- Nb₂C [P-3m1], S_C, 16.7% S substitution: GGA-PBE density of states within about 0.4 eV of the Fermi level 0.482 states/eV per atom
- HfTa2Nb2C5 [Imm2]: LDA (VWN) density of states within about 0.4 eV of the Fermi level 0.316 states/eV per atom
- LiHg₂Bi [Fm-3m]: GGA-PBEsol density of states within about 0.4 eV of the Fermi level 0.321 states/eV per atom
- Hf₃NbC₄ [R-3m], neutral Nb_Hf (site 1 of 2), simulation box of 32 atoms: r²SCAN density of states within about 0.4 eV of the Fermi level 0.220 states/eV per atom
- Sn₂Si₂GeC₃ [Fmm2]: GGA-PBE density of states within about 0.4 eV of the Fermi level 0.063 states/eV per atom, energy of mixing from SnSiGe2 and SnSiC2 in the P-4m2 structure 212.0 meV/atom
- HfPtSi₂ [Pmn2₁], neutral Pt_Si (next to 4 Hf, 3 Pt and 3 Si), simulation box of 32 atoms: GGA-PBEsol density of states within about 0.4 eV of the Fermi level 0.363 states/eV per atom
- PdZn₃ [P-6m2]: GGA-PBEsol density of states within about 0.4 eV of the Fermi level 0.368 states/eV per atom
- TaWN₂ [Pmm2], Hf_W, +1% biaxial strain in the (010) plane ({11-20} of the parent hexagonal lattice), 25% Hf doping: GGA-PBE density of states within about 0.4 eV of the Fermi level 0.270 states/eV per atom